Simulation summary

We ran DFT (PBE) on CoNa5O4 (Pmmn, No. 59) and found that its net magnetic moment μ is 0.40 Bohr magnetons per atom.
When MnF2 (manganese(II) fluoride) (I4/mcm, No. 140) is calculated with DFT (PBE), the net magnetic moment μ is 0.00 Bohr magnetons per atom.
We ran DFT (PBE) on CaGe2Ni2 (I4/mmm, No. 139) and found that its net magnetic moment μ is 0.00 Bohr magnetons per atom.
We ran DFT (PBE) on LaPt5 (P6/mmm, No. 191) and found that its net magnetic moment μ is 0.00 Bohr magnetons per atom.
We ran optB86b-vdW on SnBr2 (tin(II) bromide) (Pnma, No. 62) and found that its net magnetic moment μ is 0.00 Bohr magnetons per atom.
When Hf3S4Te2 (P-3m1, No. 164) is calculated with rev-vdW-DF2, the net magnetic moment μ is 0.00 Bohr magnetons per atom.
We ran r2SCAN meta-GGA on Al5Cs2F19Rb2 (P4/mmm, No. 123) and found that its net magnetic moment μ is 0.00 Bohr magnetons per atom.
We ran r2SCAN meta-GGA on Bi5Na14 (C2/m, No. 12) and found that its net magnetic moment μ is 0.00 Bohr magnetons per atom.
We ran r2SCAN+rVV10 on CsHgSbTe3 (P21/m) and found that its net magnetic moment μ is 0.00 Bohr magnetons per atom.
When Na3Mg(CO3)(PO4) (P21/m) is calculated with PBE0, the net magnetic moment μ is 0.00 Bohr magnetons per atom.
We ran r2SCAN+rVV10 on UNpSe5 (P42mc) and found that its net magnetic moment μ is 0.81 Bohr magnetons per atom.
We ran r2SCAN meta-GGA on Li7Fe2N3 (P6/mmm) and found that its net magnetic moment μ is 0.00 Bohr magnetons per atom.